Calculations on Mg<sub>2</sub>Zn<sub>3</sub>SeS<sub>4</sub> in Cmc2<sub>1</sub> with r2SCAN yield a bulk modulus of 68 GPa. With HSE06 with spin-orbit coupling, we obtain for NaCdSbS<sub>3</sub> in C2/c a theoretical band gap of 2.2 eV. With Boltzmann equation in r2SCAN, we obtain for GaAl<sub>2</sub>N<sub>3</sub> in Cm a share of the lattice thermal conductivity that is tunnelling between modes at 300 K by the Boltzmann equation in r2SCAN of 0.10 %, a ratio of the lattice thermal conductivity in r2SCAN at 300 K in the best direction to that in the worst of 1.47, a lattice thermal conductivity in r2SCAN at 300 K in the worst direction of 105.8 W/(m K), a mean width of the phonons, as a share of their frequency, in r2SCAN at 300 K of 0.3 % and a mean lattice thermal conductivity at 300 K by the Boltzmann equation in r2SCAN of 129.20 W/(m K). With r2SCAN, we obtain for Mo12Co17 in R3m a density of 9.13 g/cm³, an energy above competing phases of 416 meV/atom, a cohesive energy of 4.68 eV/atom and a states at Fermi level of 0.76 per eV per atom. Calculations on MgSb<sub>2</sub>O<sub>4</sub> in P4<sub>2</sub>/mbc with HSE06 yield a theoretical band gap of 3.4 eV. With strained cells' levels (r2SCAN, without spin-orbit coupling), we obtain for stannite-type CuZn<sub>2</sub>InSe<sub>4</sub> (temperature: 600, bands: hse06, carriers: holes, doping: 19) a holes' deformation potential of 1.4 eV. With rev-vdW-DF2, we obtain for CaCdSn in P-62m a density of 5.73 g/cm³, an energy above competing phases of 12 meV/atom and a states at Fermi level of 0.16 per eV per atom. Calculations on CsTe<sub>4</sub> in P2<sub>1</sub>/c with HSE06 yield a magnetic moment of 0.0 μB/atom.